- Hf5Si3/SiGe(100): r2SCAN with HSE06 band edges electron injection barrier 0.59 eV, hole injection barrier 0.45 eV
- Pt(001) on top of BaO-terminated BaTiO3(001): r2SCAN+rVV10 with HSE06 band edges (remark: the interface didn't stay intact) electron injection barrier 1.98 eV
- rhombohedral HgIn(01-12)/orthorhombic MgB7(001) Schottky contact: r2SCAN+rVV10 with HSE06 band edges (remark: this method failed a lab check: a barrier's change between two metals on one substrate) electron injection barrier 0.74 eV, hole injection barrier 1.41 eV
- Ta2Se–ML GeS interface: r2SCAN+rVV10 with HSE06 band edges (remark: this method failed a lab check: a barrier's change between two contacts, against spectra) electron injection barrier 0.804 eV, hole injection barrier 1.595 eV
- CoSi2(111)–ML TiS3 interface: r2SCAN+rVV10 with HSE06 band edges (remark: this method failed a lab check: a barrier's change between two contacts, against spectra) electron injection barrier 0.281 eV, hole injection barrier 0.835 eV
- amorphous In0.6Sc0.4O1.5 on GaN: r2SCAN with hybrid band edges (remark: a learned potential made the glass; this method failed a lab check: barrier for electrons) electron barrier height -0.613 eV
- C49-TiSi2/Ga2AsSb(001): r2SCAN with HSE06 band edges (remark: this method failed a lab check: a barrier's change between two contacts on one III–V crystal; this method failed a lab check: a barrier's change between two nitrides or other such compounds on Si or Ge) electron injection barrier 0.14 eV, hole injection barrier 0.27 eV
- Ni5Ga3 on GaN(10-10): r2SCAN with HSE06 band edges (remark: this method failed its lab check) electron injection barrier 1.32 eV, hole injection barrier 1.83 eV
- TaSi2/BeTe(110): r2SCAN with HSE06 band edges (remark: this method failed a lab check: a barrier's change between two contacts on one III–V crystal; this method failed a lab check: a barrier's change between two nitrides or other such compounds on Si or Ge) electron injection barrier 1.59 eV, hole injection barrier 0.82 eV
- CrB/O-terminated diamond(111): r2SCAN with HSE06 band edges (remark: this method failed its lab check) electron injection barrier 2.86 eV, hole injection barrier 2.44 eV
- ScGe/F-terminated diamond(110): r2SCAN with HSE06 band edges (remark: this method failed its lab check) electron injection barrier 1.18 eV, hole injection barrier 4.11 eV
- delafossite PtCoO2(0001)/monoclinic SrNb2O6(011) Schottky contact: r2SCAN+rVV10 with HSE06 band edges (remark: this method failed a lab check: a barrier's change between two metals on one substrate) electron injection barrier 1.00 eV, hole injection barrier 3.51 eV
- Pb(111)–ML GaS interface: r2SCAN+rVV10 with HSE06 band edges (remark: this method failed a lab check: a barrier's change between two contacts, against spectra) electron injection barrier 0.492 eV, hole injection barrier 2.782 eV
- cubic RuAl(110)/rock-salt TbN(100) Schottky contact: r2SCAN+rVV10 with HSE06 band edges (remark: this method failed a lab check: a barrier's change between two metals on one substrate; 4f levels left out) electron injection barrier -0.05 eV, hole injection barrier 0.78 eV
- Re3B/GaN(10-10): r2SCAN with HSE06 band edges (remark: this method failed its lab check) electron injection barrier 0.91 eV, hole injection barrier 2.24 eV
- TaPt2/Si(111): r2SCAN with HSE06 band edges (remark: this method failed its lab check) electron injection barrier 0.69 eV, hole injection barrier 0.43 eV
- tetragonal YB4(100)/hexagonal SrIn2P2(0001) Schottky contact: r2SCAN+rVV10 with HSE06 band edges (remark: this method failed a lab check: a barrier's change between two metals on one substrate) electron injection barrier 0.30 eV, hole injection barrier 0.71 eV
- Pb(111) on top of MgWO4(010): r2SCAN+rVV10 with HSE06 band edges electron injection barrier 0.83 eV
- fluorite-type NiSi2(110)/SiC(110) (F-43m) Schottky contact: r2SCAN+rVV10 with HSE06 band edges (remark: this method failed a lab check: a barrier's change between two metals on one substrate) electron injection barrier 0.73 eV, hole injection barrier 1.50 eV [experiment: NiSi2 on SiC (6H): Schottky barrier for electrons = 0.4 eV (300 K, n-type, I-V)]
- Sc3Si5 on Si(111), with segregated Ge: r2SCAN with HSE06 band edges (remark: this method failed its lab check) electron injection barrier 0.15 eV, hole injection barrier 0.96 eV
- CoSi2/GaN(0001): r2SCAN with HSE06 band edges (remark: this method failed its lab check) electron injection barrier 0.05 eV, hole injection barrier 3.11 eV
- phosphorus replacing germanium at the interface between Y3Ge5(0001) and Ge(111), 1.2×10¹⁴ cm⁻²: r2SCAN (remark: the Fermi level reaches a band edge; an idealized interface; this method failed its lab check) n-type Schottky barrier height -0.12 eV, hole barrier height 0.48 eV
- PdSn3/Ge(100): r2SCAN with HSE06 band edges (remark: this method failed its lab check) electron injection barrier 0.57 eV, hole injection barrier 0.08 eV
- Ti3Ga on AlN(000-1): r2SCAN with HSE06 band edges (remark: this method failed its lab check) electron injection barrier 0.68 eV, hole injection barrier 4.93 eV